First-principles data

According to DFT (PBE), tetragonal Fe3Co2Ni intermetallic (P4/mmm) has a volume of 11 Å³/atom. According to DFT (PBEsol), a (010)-cut slab of BaSr intermetallic (approximately 13 Å thick, {110} in cubic notation, with calcium replacing the outermost barium) has a work function of 2.6 eV. According to DFT-LDA, a neutral As vacancy (site 1 of 3) in Al5PSbAs3 (P1) (30-atom cell) (remark: doubtful: the moment doesn't fit the electron count, so bands are partly filled on this k-mesh) has a net spin moment of the cell of 0.666 μB and a largest spin moment on one atom of 0.123 μB. At the PBE+D3(BJ) level, a 2D form of monoclinic tantalum molybdenum sulfide TaMoS4 (Pm) (thickness 1 layer) shows a mean distance to the nearest neighbour of 2.426 Å, a height between the outermost atoms of 3.131 Å, a lattice constant a of 3.246 Å and a lattice constant b of 5.627 Å.